Calculated properties

## H-decorated O vacancy near the interface of amorphous SiO2 on amorphous InGaZnO4 (interface model 2), a-InGaZnO4 side of interface 2, d = 0.5 Å
HSE06 hybrid DFT results
remark: one site in one model; the defect moves or rebonds away from this site; a lower structure may be missing; the passivant doesn't stay bonded at the defect; includes a wider rearrangement of the stack; not checked against measurements
Eb (positive if bound) vs. interstitial H 5.0 Å into amorphous SiO2, EF at the valence band maximum of amorphous InGaZnO4: 0.18 eV
binding energy (positive if bound) relative to interstitial H 5.0 Å into the amorphous SiO2, Fermi level at mid-gap of amorphous InGaZnO4: 0.18 eV